Calculated properties

Task: estimate the MACE-MPA-0 (machine-learned potential) result for the (100) surface of ScIn3AlN5 (Imm2) (6.9 Å film).
Answer: E_surf 1.3 J m⁻²

Task: estimate the GGA-PBEsol result for the (100) surface of Nb8Au (I4/mmm) (14.5 Å film).
Answer: E_surf 3.0 J m⁻²

Task: estimate the PET-OMat-S (machine-learned potential) result for an orthorhombic NbPtGe(001) slab (Pnma) (3.7 Å thick).
Answer: E_surf 1.5 J m⁻²

Q: What does HISS give for an orthorhombic Ti2TaAl3(010) slab (Cmmm) (11.9 Å thick) (remark: doubtful: it includes the strain energy of another functional's geometry)?
A: The E_surf is 1.9 J m⁻².